1. trigonal BaCa$_2$Br$_6$ (No. 162): r2SCAN calculated E$_{gap}$ 5.44 eV
2. trigonal NiAl$_2$ (No. 164): HSE06 calculated E$_{gap}$ 0.00 eV
3. orthorhombic MgCdZn$_2$Te$_4$ (No. 38): DD-RSH-CAM calculated E$_{gap}$ 2.48 eV
4. HgTl2F2 (I4/mmm): r2SCAN calculated E$_{gap}$ 1.36 eV
5. tetragonal AcCuOTe (No. 129), +2% biaxial strain in (001), no Poisson relaxation: DD-RSH-CAM calculated E$_{gap}$ 2.72 eV
6. chalcopyrite CuGaS$_2$, under biaxial strain of +0.75% in the (001) plane: r²SCAN0 calculated E$_{gap}$ 3.08 eV [measured: unstrained CuGaS2 (I-42d): band gap 2.4 eV]
7. lithium niobate-type MgTiO$_3$, uniaxial strain ε = -1% along [0001]: r2SCAN calculated E$_{gap}$ 3.85 eV [measured: unstrained MgTiO3 (R-3): band gap 3.7 eV (298 K)]
8. rhombohedral InCu$_2$Sn$_4$ (No. 166), under biaxial strain of +2% in the (11$\bar{2}$0) plane: HSE12 calculated E$_{gap}$ 0.00 eV